First-principles data

Ca4Pt3Cu (space group Pmm2) by r2SCAN => average net Bader charge per Ca atom 1.37 e, average net Bader charge per Pt atom -1.56 e, average net Bader charge per Cu atom -0.80 e
orthorhombic intermetallic RhGa3 (space group Cmcm) by r2SCAN => plasma energy ħω_p 4.44 eV, √⟨v_F²⟩ 6.23 ×10⁵ m/s, product of electrical resistivity ρ and carrier mean free path λ 16.3 ×10⁻¹⁶ Ω m², smallest intraband plasma frequency 3.66 eV, ħω_p (max) 4.91 eV, ρ × λ (best axis) 14.4 ×10⁻¹⁶ Ω m²
orthorhombic chlorine (Cl) (space group Cmce) by r²SCAN+rVV10 shifted to the HSE06 gap => a-axis refractive index at 589 nm 1.58, refractive index nb at 589 nm 1.95, refractive index for 589 nm light polarised parallel to the c-axis 2.40
orthorhombic intermetallic Pd2Ga (space group Pnma) by r2SCAN => elastic stiffness C44 54.6 GPa, elastic stiffness C55 36.7 GPa, elastic stiffness C66 68.9 GPa
rhombohedral thallium titanium tungsten oxide (Tl2TiW3O12) (space group R-3m) by HSE06 => theoretical VBM–CBM gap 3.91 eV
tetragonal cesium vanadium chloride (Cs2VCl6) (space group I4/mmm) by r²SCAN+U+rVV10 shifted to the HSE06 gap => n(E ⊥ c) at 589 nm 1.97, refractive index for 589 nm light polarised parallel to the c-axis 1.93
monoclinic rubidium cerium actinium selenide (Rb3CeAc2Se6) (space group C2/m) by r²SCAN+rVV10 => actinium electric field gradient (Vzz) 11.7 ×10²¹ V/m², actinium electric field gradient (EFG) asymmetry parameter 0.01
monoclinic strontium calcium protactinium phosphide (Sr3CaPa2P6) (space group C2/m) by r²SCAN+rVV10 => electron effective mass me* at 2° to [101] 0.50 mₑ, electron effective mass along [010] 0.66 mₑ, electron effective mass me* at 2° to [10−1] 1.4 mₑ
orthorhombic intermetallic Mg5Sn3 (space group Cmmm) by r2SCAN => atomic volume 23.5 Å³/atom
tetragonal ordered Ba0.5Sr2.5Zn2 (space group P4/mmm) by r2SCAN => bulk modulus B 20 GPa
CaMnAs2O7 (space group P21/c) by r²SCAN+U => magnetic moment 0.00 μB per atom
Y3Ir9Sn3Si2 (space group P-62m), 193Ir Mössbauer spectrum by r2SCAN => mean IS (vs. metallic Ir) -0.32 mm/s
rhombohedral nickel gallate (NiGa2O4) (space group R3m) by r²SCAN+U => bulk modulus B 200 GPa
monoclinic rubidium plutonium bromide (Rb2PuBr4) (space group C2/m) by r²SCAN+rVV10 => atomic volume 35.5 Å³/atom
HgSb2 (space group I41/amd) by r²SCAN+rVV10 => reflectance at 450 nm 80 %, reflectance at 550 nm 79 %, reflectance at 633 nm 78 %, reflectance at 650 nm 78 %
TaNbC (space group P3m1) by r2SCAN => Ta-5d N(EF) per eV per Ta atom 0.29, Nb-4d N(EF) per eV per Nb atom 0.34, C-2p N(EF) per eV per C atom 0.029